Simulation summary

According to r²SCAN on r²SCAN+rVV10 geometries, an N atom (bonded to 2 C and Sn, and to Hf of the surface; one of 2 alike) of intact adsorbed Sn(NMe2)4 on hydroxylated monoclinic HfO2(-111), with 2.3 terminal OH and 2.3 bridging OH per nm² (coverage 0.76 per nm²) (remark: at best metastable, as a reacted form is lower) has a ground-state Bader charge of N of -1.26 e, an atoms-in-molecules (AIM) charge on N with the core vacancy present and its charge counted of -1.19 e, an increase in the adsorbate's Bader electron population with the core hole (an overestimate of the charge transfer) of 0.19 and an initial-state ΔBE(N 1s) range across like atoms (max − min) of 0.17 eV. At the r²SCAN on r²SCAN+rVV10 geometries level, a surface N atom (bonded to 4 Ta, and to Zr of the adsorbate; 0.3 Å above the adsorbate-free surface's top heavy atom) beside intact adsorbed ZrCp(NMe2)3 on TaN(100) (cubic, clean, distorted) (adsorbed at an areal density of 0.65/nm²) (remark: the thin slab distorts; the surface is metastable, as it has a lower form) shows a ground-state Bader charge of N of -1.66 e and an atoms-in-molecules (AIM) charge on N with the core vacancy present and its charge counted of -1.41 e. According to r²SCAN on r²SCAN+rVV10 geometries, an N atom (in C2H6N; bonded to 2 C, and to Ir of the surface) of the adsorbed product of the step Ti(NMe2)3* → Ti(NMe2)2* + NMe2* (earlier: Ti(NMe2)4 dissociates at its bond to NMe2) on bare Ir(111) slab (adsorbed at an areal density of 0.98/nm²) (remark: the product may have lower forms) has a ground-state Bader charge of N of -1.05 e, an atoms-in-molecules (AIM) charge on N with the core vacancy present and its charge counted of -1.12 e and an increase in the adsorbate's Bader electron population with the core hole (an overestimate of the charge transfer) of 0.80. At the r²SCAN on r²SCAN+rVV10 geometries level, a surface N atom (bonded to 2 H and Si, and to Hf of the adsorbate; donating an H bond to N; level with the adsorbate-free surface's top heavy atom; one of 2 alike) beside intact adsorbed Hf(NMe2)4 on (10-10) surface of β-Si₃N₄ with NH₂ and NH coverages of 4.5 and 4.5 nm⁻² (adsorbed at an areal density of 0.76/nm²) shows a ground-state Bader charge of N of -1.68 e and an atoms-in-molecules (AIM) charge on N with the core vacancy present and its charge counted of -1.56 e. At the r²SCAN on r²SCAN+rVV10 geometries level, an N atom (bonded to 2 C and Si; one of 3 alike) of intact adsorbed SiH(NMe2)3 on bare (001) surface of C54-TiSi₂ (adsorbed at an areal density of 0.64/nm²) (remark: the thin slab distorts; the surface is metastable, as it has a lower form; the hole is probably overscreened in this small cell) shows an atoms-in-molecules (AIM) charge on N with the core vacancy present and its charge counted of -1.35 e and an increase in the adsorbate's Bader electron population with the core hole (an overestimate of the charge transfer) of 0.28. According to r²SCAN on r²SCAN+rVV10 geometries, an N atom (bonded to C and Ta; accepting an H bond from O) of intact adsorbed Ta(NtBu)(NEt2)3 on amorphous Al2O3 with 7.2 OH per nm² (coverage 0.45 per nm²) (remark: one small patch, and a learned potential made the glass; the surface is metastable, as it has a lower form; at best metastable, as a reacted form is lower) has a ground-state Bader charge of N of -1.35 e, an atoms-in-molecules (AIM) charge on N with the core vacancy present and its charge counted of -1.19 e and an increase in the adsorbate's Bader electron population with the core hole (an overestimate of the charge transfer) of 0.13. At the r²SCAN on r²SCAN+rVV10 geometries level, a surface N atom (bonded to 3 Al, and to Ru of the adsorbate; level with the adsorbate-free surface's top heavy atom; one of 2 alike) beside adsorbed RuCp2 (with a ligand detached from its metal) on pristine AlN(10-10) (adsorbed at an areal density of 1.08/nm²) (remark: partly dissociated, with a bond stretched by over 18%) shows a ground-state Bader charge of N of -2.17 e and an atoms-in-molecules (AIM) charge on N with the core vacancy present and its charge counted of -1.67 e. According to r²SCAN on r²SCAN+rVV10 geometries, an N atom (in C8H24N4Ta; bonded to 2 C and Ta, and to W of the surface; one of 3 alike) of the adsorbed product of the step Ta(NMe2)5 → Ta(NMe2)4* + NMe2* on bare W(110) slab (adsorbed at an areal density of 0.88/nm²) (remark: the product may have lower forms) has a ground-state Bader charge of N of -1.27 e, an atoms-in-molecules (AIM) charge on N with the core vacancy present and its charge counted of -1.21 e, an increase in the adsorbate's Bader electron population with the core hole (an overestimate of the charge transfer) of 0.72 and an initial-state ΔBE(N 1s) range across like atoms (max − min) of 0.09 eV. According to r²SCAN on r²SCAN+rVV10 geometries, an N atom (bonded to 3 Si) of intact adsorbed trisilylamine on bare anatase TiO2(101) (coverage 0.86 per nm²) (remark: at best metastable, as a reacted form is lower) has a ground-state Bader charge of N of -2.29 e, an atoms-in-molecules (AIM) charge on N with the core vacancy present and its charge counted of -1.72 e and an increase in the adsorbate's Bader electron population with the core hole (an overestimate of the charge transfer) of 0.11. At the DFT-r2SCAN level, an additional N atom in a-Ta₅₀N₃₂O₁₈ (one supercell, highest-energy transition state of the easiest percolating path, with Ta atoms at 2.01, 2.02 and 2.10 Å) (remark: a learned potential made the glass) shows an AIM charge of N of -1.49 e, an est. partial vol. of N of 2.4 Å^3 and a largest shift in a host atom's position (one nitrogen atom) of 0.66 Å. At the DFT-r2SCAN level, N on O's site next to Ti on Hf's site in HfSiO4 (I41/amd) (charge +1, atom: N with 1 O at 1.51 Å, 1 Si at 1.77 Å, 1 Ti at 2.16 Å and 1 Hf at 2.30 Å, part of the defect) shows a ground-state Bader charge of N of -1.02 e. At the r²SCAN on r²SCAN+rVV10 geometries level, a surface N atom (bonded to 2 H and Ga, and to Ga of the adsorbate; donating 2 H bonds to N; level with the adsorbate-free surface's top heavy atom) beside the adsorbed product of the step N-GaMe2* + NH3 → N-GaMe(NH2)* + CH4 (earlier: GaMe3 binds at N-H and loses Me as CH4) on GaN(10-10), with one NH2 on each top Ga and one H on each top N (coverage 1.01 per nm²) (remark: the product may have lower forms) shows a ground-state Bader charge of N of -1.44 e and an atoms-in-molecules (AIM) charge on N with the core vacancy present and its charge counted of -1.36 e. According to r²SCAN on r²SCAN+rVV10 geometries, an N atom (in a molecule with no bond to the surface; bonded to H, N and C; donating an H bond to O) of intact adsorbed benzotriazole on α-cristobalite SiO2(101) with 2.4 OSiMe3 and 2.4 OH per nm² (coverage 0.61 per nm²) (remark: one of several forms of this termination) has a ground-state Bader charge of N of -0.88 e, an atoms-in-molecules (AIM) charge on N with the core vacancy present and its charge counted of -0.97 e and an increase in the adsorbate's Bader electron population with the core hole (an overestimate of the charge transfer) of 0.09. According to r²SCAN on r²SCAN+rVV10 geometries, an N atom (in C11H24N3Zr; bonded to H, 2 C and Zr) of reacted ZrCp(NMe2)3 (turned into C11H24N3Zr (with H from the slab, on O)) on Si0.5Ge0.5(100), with OH on each dimer's Si and H on its Ge, on alternate sides of the row (coverage 0.82 per nm²) (remark: one random arrangement of the alloy; other products may be lower) has a ground-state Bader charge of N of -1.22 e, an atoms-in-molecules (AIM) charge on N with the core vacancy present and its charge counted of -1.21 e and an increase in the adsorbate's Bader electron population with the core hole (an overestimate of the charge transfer) of 0.10. At the DFT-r2SCAN level, the N–Cu complex (N_As–Cu_Ga) in cubic gallium arsenide (charge -2, atom: N with 3 Ga at 1.99 Å and 1 Cu at 2.10 Å, part of the defect) shows a ground-state Bader charge of N of -1.34 e.